We ran vdW-DF3-opt2 on K<sub>2</sub>CdC<sub>4</sub>N<sub>4</sub> [Fd-3m, cubic] and found that its single-crystal elastic constant C33 is 22.3 GPa, its single-crystal elastic constant C44 is 1.9 GPa and its single-crystal elastic constant C66 is 1.9 GPa.